First-principles data

Formula; Case; Theory; Remark; Result
the gas-phase oxygen transfer CuCl + N2O → CuOCl + N2; -; CCSD(T)//ωB97X-D3(BJ); "the same calculation in ωB97M-V missed its lab check on activation energies; a large T1 diagnostic; its basis overbinds saddles with such heavy atoms, so the barrier is probably too low"; transition-state enthalpy at 298 K (relative to the separated reactants, triplet path, step 2 of 2) 133.4 kJ/mol
the gas-phase ligand exchange RhCl(CO)2 + BH3 → RhH(CO)2 + BH2Cl; -; r²SCAN-D4//ωB97X-D3(BJ); not checked against measurements; transition-state enthalpy at 298 K (relative to the separated reactants, singlet path, step 2 of 2) -136.1 kJ/mol
gas-phase silylation Rh(cod)Cp + SiH4 → Rh(SiH3)(cod) + CpH; cod: 1,5-cyclooctadiene; r²SCAN-D4//ωB97X-D3(BJ); "not checked against measurements; one step's saddle wasn't found in DFT"; transition-state enthalpy at 298 K (relative to the separated reactants, singlet path, step 2 of 2) 115.2 kJ/mol
gas-phase ligand exchange Rh(acac)(cod) + Al(CH3)3 → Rh(CH3)(cod) + Al(acac)(CH3)2; acac: acetylacetonate, cod: 1,5-cyclooctadiene; ωB97M-V//ωB97X-D3(BJ); "not checked against measurements; one step's saddle wasn't found in DFT"; transition-state enthalpy at 298 K (relative to the separated reactants, singlet path, step 2 of 2) -83.3 kJ/mol
the gas-phase ligand exchange RhCl3 + Al(C2H5)3 → Rh(C2H5)Cl2 + Al(C2H5)2Cl; -; PBE0-D3(BJ)//ωB97X-D3(BJ); "not checked against measurements; a ground state's spin is unsure"; transition-state enthalpy at 298 K (relative to the separated reactants, singlet path, step 2 of 2) -245.1 kJ/mol
gas-phase ligand-exchange reaction IrF6 + BCl3 → IrClF5 + BCl2F; -; ωB97M-V//ωB97X-D3(BJ); "not checked against measurements; strong spin-orbit coupling is left out"; transition-state enthalpy at 298 K (relative to the separated reactants, quartet path, step 2 of 2) 47.8 kJ/mol
gas-phase ligand-exchange reaction MoCl5 + BH3 → MoHCl4 + BH2Cl; -; CCSD(T)//ωB97X-D3(BJ); "not checked against measurements; its basis overbinds saddles with such heavy atoms, so the barrier is probably too low"; transition-state enthalpy at 298 K (relative to the separated reactants, doublet path, step 2 of 2) -44.6 kJ/mol
gas-phase ligand exchange ScCp3 + Al(CH3)3 → Sc(CH3)Cp2 + Al(CH3)2Cp; -; PW6B95-D3(BJ)//ωB97X-D3(BJ); not checked against measurements; transition-state enthalpy at 298 K (relative to the separated reactants, singlet path, step 1 of 2) -15.3 kJ/mol
gas-phase ligand exchange WOCl4 + Al(N(CH3)2)3 → WO(N(CH3)2)Cl3 + Al(N(CH3)2)2Cl; -; PBE0-D3(BJ)//ωB97X-D3(BJ); not checked against measurements; transition-state enthalpy at 298 K (relative to the separated reactants, singlet path, step 2 of 2) -105.1 kJ/mol
gas-phase silylation reaction RhCl(PF3)2 + SiH2Cl2 → Rh(SiHCl2)(PF3)2 + HCl; -; PBE0-D3(BJ)//ωB97X-D3(BJ); not checked against measurements; transition-state enthalpy at 298 K (relative to the separated reactants, singlet path, step 2 of 2) -20.3 kJ/mol
oxidative addition reaction PtCl2(CO) + H2 → PtH2Cl2(CO) in the gas phase; -; PBE0-D3(BJ)//ωB97X-D3(BJ); the same calculation in ωB97M-V missed its lab check on activation energies; transition-state enthalpy at 298 K (relative to the separated reactants, singlet path, step 2 of 2) -4.0 kJ/mol
gas-phase ligand-exchange reaction RhCl3 + BH3 → RhHCl2 + BH2Cl; -; PW6B95-D3(BJ)//ωB97X-D3(BJ); "not checked against measurements; a ground state's spin is unsure; part of the path wasn't followed, so the barrier may be higher"; transition-state enthalpy at 298 K (relative to the separated reactants, singlet path, step 2 of 2) -140.2 kJ/mol
gas-phase silylation reaction Pt(CH2CHCH2)2 + Si2H6 → Pt(CH2CHCH2)(SiH3) + SiH3CH2CHCH2; -; ωB97M-V//ωB97X-D3(BJ); not checked against measurements; transition-state enthalpy at 298 K (relative to the separated reactants, singlet path, step 2 of 2) 2.9 kJ/mol
gas-phase ligand-exchange reaction WOCl4 + AlH3 → WH(O)Cl3 + AlH2Cl; -; CCSD(T)//ωB97X-D3(BJ) (ωB97X-V for some structures); "not checked against measurements; its basis overbinds saddles with such heavy atoms, so the barrier is probably too low"; transition-state enthalpy at 298 K (relative to the separated reactants, singlet path, step 2 of 2) -83.9 kJ/mol
gas-phase ligand exchange Ir(MeCp)(chd) + AlCl3 → Ir(chd)Cl + Al(MeCp)Cl2; chd: 1,3-cyclohexadiene; r²SCAN-D4//ωB97X-D3(BJ); not checked against measurements; transition-state enthalpy at 298 K (relative to the separated reactants, singlet path, step 1 of 2) 2.2 kJ/mol
the gas-phase ligand exchange Rh(CH2CHCH2)(CO)2 + SiH2Cl2 → RhCl(CO)2 + SiH2ClCH2CHCH2; -; PW6B95-D3(BJ)//ωB97X-D3(BJ); not checked against measurements; transition-state enthalpy at 298 K (relative to the separated reactants, singlet path, step 1 of 2) 82.9 kJ/mol